DFT results

Task: estimate the DFT (PBEsol) result for TiV2 in P6_3/mmc.
Answer: near-Fermi-level density of states (DOS, window half-width ≈ 0.4 eV) 1.792 states/eV per atom, Voigt–Reuss–Hill shear modulus 8.56 GPa, aggregate Young's modulus Y (VRH) 25.23 GPa, single-crystal elastic constant C11 178.7 GPa, single-crystal elastic constant C12 161.9 GPa and single-crystal elastic constant C13 142.0 GPa

Q: What does r2SCAN+SOC give for Sc4NS in C2/m?
A: The near-Fermi-level density of states (DOS, window half-width ≈ 0.4 eV) is 0.624 states/eV per atom.

Task: estimate the HISS result for In substituting for Mg in Mg2Ni3As in P63/mmc (1 in 12).
Answer: near-Fermi-level density of states (DOS, window half-width ≈ 0.4 eV) 0.343 states/eV per atom

Task: estimate the mBEEF result for a 2D slab of NbCr2Se6.
Answer: near-Fermi-level density of states (DOS, window half-width ≈ 0.4 eV) 0.278 states/eV per atom, spin polarisation of the electronic states near the Fermi level 32.55 % and maximum spin magnetic moment on a single atom 2.882 Bohr magnetons